## SbTe₂I(001) surface [No. 51], 5.7 Å thick
PET-MAD-S 1.6 (machine-learned potential) results
surface energy per unit area: 0.3 J/m^2